- RuSi26C27 (F-43m), (311) surface: r2SCAN meta-GGA (remark: perhaps lowered by a distortion) surface energy 3.88 J/m2
- orthorhombic Zr3N4 (Cmcm, #63): HSE06 hybrid DFT theoretical band gap 0.70 eV [experimental value: Zr3N4 (phase not stated): band gap = 2.2 eV (approximate value)]
- trigonal Ir2RuSi2(10-12) slab (P-3m1, #164): the study of adsorption in HSE06+D4 (starting from r2SCAN's structures) adsorption energy of H by HSE06+D4 -0.82 eV
- cubic WTa (Fd-3m, #227), Be interstitial (Be_i): r2SCAN meta-GGA (remark: sensitive to the k-mesh) binding energy of one added Be atom -3.55 eV
- KTl2BS3 (P21/m): r2SCAN+rVV10 density 5.33 g/cm³, energy above competing phases 5 meV/atom, cohesive energy 3.78 eV/atom
- cubic PbSi15F64 (P-43m, #215): rev-vdW-DF2 density 2.36 g/cm³, energy above competing phases 14 meV/atom
- tetragonal ordered Mg0.5Hg0.5Te (I-42d, #122), neutral Te monovacancy (V_Te): r2SCAN+rVV10 change of the net moment by a vacancy 0.00 μB
- cubic Al4Sb3N (P-43m, #215): r2SCAN meta-GGA energy of the cheapest swap of two unlike atoms 1.55 eV
- orthorhombic CdAsP(0 1 0) slab (I212121, #24): r2SCAN+rVV10 (remark: from the mean of two faces 0.3 eV apart; about 1.2 eV less on a face of like energy) semilocal electron affinity 4.72 eV, semilocal ionisation energy 5.57 eV
- monoclinic GdP5 (P21/m, #11): r2SCAN meta-GGA density 4.17 g/cm³, cohesive energy 4.13 eV/atom
- rhombohedral InBi15La16O48 (R3, #146): B3LYP (remark: with spin-orbit coupling) energy above competing phases 110 meV/atom
- cubic GaAcO3 (Pm-3m, #221): a search for surface states (r2SCAN) (remark: may differ on a face or cut of like energy) theoretical reach of empty surface states into the gap 0.74 eV, theoretical reach of filled surface states into the gap 0.37 eV, theoretical part of the gap that surface states fill 1.11 eV
- LaMg2Pd (Cmcm), (130) surface: r2SCAN meta-GGA work function 3.37 eV
- triclinic InAg7K24F48 (P-1, #2): r2SCAN meta-GGA volume 16.5 Å³/atom
- CoCu3Al4 (Im-3m), (211) surface, no spin: r2SCAN meta-GGA surface energy 1.56 J/m2
- diamond-cubic Ge (Fd-3m): r2SCAN+rVV10 shear modulus 56 GPa, Young's modulus 133 GPa [experimental value: shear modulus = 52 GPa (300 K), Young's modulus = 136 GPa (diamond, isotropic polycrystal average)]
- cubic SnIr4Mg3 (Im-3m, #229): r2SCAN meta-GGA volume 15.2 Å³/atom
- orthorhombic Y2TiO5 (Pnma), (210) surface: r2SCAN+rVV10 semilocal electron affinity 2.72 eV, semilocal ionisation energy 6.59 eV
- cubic Rh3Mg (Pm-3m, #221): r2SCAN meta-GGA density 9.74 g/cm³, energy above competing phases 71 meV/atom, cohesive energy 4.70 eV/atom, states at Fermi level 1.03 per eV per atom
- tetragonal InZn2AgS4 (I-42m, #121): r2SCAN meta-GGA binding energy of a hydrogen-like donor 30.2 meV, orbital radius of a hydrogen-like donor 26.0 Å, static permittivity that screens a point charge 9.1
- triclinic RhBi7Ag8K8Cl40(1 -1 0) slab (P-1, #2): r2SCAN meta-GGA (remark: perhaps lowered by a distortion) surface energy 0.19 J/m2
- orthorhombic Pd2Mg(0 0 1) slab (Pnma, #62): r2SCAN meta-GGA surface energy 1.51 J/m2
- orthorhombic ordered Cd0.2Zn0.8Te0.8S0.2 (Imm2, #44), neutral Cd monovacancy (V_Cd), μ_Cd at the Cd-rich limit: r2SCAN+rVV10 formation energy 2.69 eV
- tetragonal Cu4ZrSi2 (P42/mnm, #136): r2SCAN meta-GGA shear modulus 71 GPa, Young's modulus 185 GPa
- orthorhombic Tl9Ir4Y11(1 1 0) slab (Cmmm, #65): r2SCAN meta-GGA work function 3.33 eV
- monoclinic Ga3Co7 (C2/m, #12): r2SCAN meta-GGA (remark: 74% if the elements aren't told apart) share of the equilibrium shape on its main form of face 27 %
- Dy2Rh2In (Immm), (001) surface: r2SCAN meta-GGA (remark: on (001), C next to Dy, H to Dy and Rh) barrier to splitting gaseous CH4 in r2SCAN 0.917 eV, barrier to splitting adsorbed CH4 in r2SCAN 1.08 eV, transition-state energy for splitting CH4 in r2SCAN 0.92 eV, energy of CH4's fragments side by side in r2SCAN -0.01 eV
- triclinic Be7RuGe8As16(1 -1 0) slab (P1, #1): r2SCAN meta-GGA (remark: may be polar) surface energy 0.77 J/m2
- orthorhombic TaLi2O3(1 0 5) slab (Immm, #71): r2SCAN+rVV10 work function 1.72 eV
- orthorhombic Sc2S3 (Fddd, #70): r2SCAN meta-GGA density 2.89 g/cm³, energy above competing phases -126 meV/atom, cohesive energy 5.58 eV/atom [experimental value: density = 2.96 g/cm³ (orthorhombic, powder, x-ray diffraction), cohesive energy = 5.71 eV per atom (heats of formation)]
- hexagonal Bi3CuZr5(11-20) slab (P63/mcm, #193): r2SCAN+rVV10 surface energy 1.47 J/m2
- orthorhombic Sc2SrO4 (Pnma, #62): GGA-PBEsol density 4.68 g/cm³, energy above competing phases -39 meV/atom [experimental value: density = 4.59 g/cm³]